According to PET-MAD-S 1.6 (machine-learned potential), a (11-20) slab of AlGaB2N4 in #156 (t_film = 5.8 Å) has a γ_surf of 0.41 J/m^2.

At the DFT (r2SCAN) level, Mo substituting for Zr in ZrTi3N4 in Cmmm (1 in 4) shows an electronic DOS in a window of about ±0.4 eV centered on the Fermi energy of 0.399 states/eV per atom.